gas-phase oxidative addition Rh(EtCp) + SiH2Cl2 → Rh(SiH2Cl)(EtCp)Cl; r2SCAN-D4//ωB97X-D3(BJ) (remark: the same calculation in ωB97M-V missed its lab check on transition metals' reaction enthalpies); ΔH_rxn at 298 K -220.7 kJ mol⁻¹
monoclinic P21/c ZrO₂ co-doped with Y (6.25%) and Ta (6.25%) on the cation sublattice, on a (001) polar-phase template at +2% epitaxial strain, in its own energetically favored orientation, one Zr₂₈Y₂Ta₂O₆₄ quasirandom configuration; DFT-LDA (remark: not checked against measurements); shortest edge length of the pseudo-cubic unit cell 5.114 angstrom; intermediate pseudocubic lattice parameter 5.124 angstrom; longest pseudocubic axis 5.320 angstrom